DFT results

* ordered Cd0.25Hg0.75Te [P-43m]: MACE-MPA-0 (machine-learned potential) energy of mixing from CdTe and HgTe in the F-43m structure 1.410 meV/atom